crystal & case & theory & result \\
\hline
transition state of the gas-phase reaction Ru(C2H5)Cp(CO)2 + Si(OH)(OSiH3)3 → Ru(OSi(OSiH3)3)Cp(CO)2 + C2H6 & singlet path, step 2 of 2; second reactant: a molecular model of a lone silanol; surface modeled: silica & ωB97X-D3(BJ) & ruthenium–carbon distance for the bond that the reaction cleaves 2.88 Å; MBO of the Ru–C bond that breaks in the reaction 0.21; hydrogen–oxygen distance for the bond that the reaction cleaves 2.27 Å; MBO of the H–O bond that breaks in the reaction 0.00; Ru–O distance (bond formed in the reaction) 2.74 Å; Mayer bond order (MBO) of the Ru–O bond created during the reaction 0.12 \\
transition state of the gas-phase reaction Ru(cyclo[CHCHCHCHN])(EtCp) + SiH(OSiH3)3 → RuH(cyclo[CHCHCHCHN]) + Si(OSiH3)3(cyclo[C(CH2CH3)CHCHCHCH]) & singlet path, step 2 of 2; second reactant: a molecular model of a hydride; surface modeled: silica & ωB97X-D3(BJ) & ruthenium–carbon distance for the bond that the reaction cleaves 2.13 Å; MBO of the Ru–C bond that breaks in the reaction 1.68; silicon–hydrogen distance for the bond that the reaction cleaves 1.71 Å; MBO of the Si–H bond that breaks in the reaction 0.39; Ru–H distance (bond formed in the reaction) 1.64 Å; Mayer bond order (MBO) of the Ru–H bond created during the reaction 0.53 \\
gas-phase reaction Ru(CH$_2$CHCH$_2$)$_2$(cod) + SiH$_4$ → Ru(CH$_2$CHCH$_2$)(SiH$_3$)(cod) + CH$_3$CHCH$_2$ & cod: 1,5-cyclooctadiene & ωB97X-D3(BJ) & length of the reacting Ru–C bond in the first reactant 2.17 Å; MBO(Ru–C) for the reacting bond in the first reactant 1.85; atomic charge of Ru in the first reactant from Hirshfeld population analysis 0.40 e; d(H–Si) of the reacting bond in the second reactant 1.48 Å; Mayer bond order of the reacting H-Si bond in the second reactant 0.96 \\
intermediate of the gas-phase reaction Ru(cyclo[CHCHCHCHN])(EtCp) + Si(CH3)(OSiH3)3 → Ru(cyclo[CHCHCHCHN])(CH3) + Si(OSiH3)3(cyclo[C(CH2CH3)CHCHCHCH]) & singlet, whose only reacting bonds are the old Ru-C and the new Ru-C; second reactant: a molecular model of a methyl; surface modeled: a low-k organosilicate & ωB97X-D3(BJ) & ruthenium–carbon distance for the bond that the reaction cleaves 2.20 Å; MBO of the Ru–C bond that breaks in the reaction 2.33; silicon–carbon distance for the bond that the reaction cleaves 2.60 Å; MBO of the Si–C bond that breaks in the reaction 0.16; Ru–C distance (bond formed in the reaction) 2.15 Å; Mayer bond order (MBO) of the Ru–C bond created during the reaction 0.90 \\